Calculated properties

r2SCAN with half a core hole gives an O atom (neighbours Ga at 1.91 Å (which has 4 O), In at 2.18 Å (5 O), In at 2.22 Å (6 O), In at 2.23 Å (6 O)) in amorphous InGaZnO4 of low density (5.24 g/cm³) (defect-free, quenched sample 8, 1 eV broadening, energy scale calibrated to ZnO's measured peak) (remark: not checked against measurements; a learned potential made the glass) an O K-edge σ_abs at peak 1 of 2 of 0.97 Mb and an O K-edge absorption cross section at the 2nd of 2 peaks of 1.21 Mb.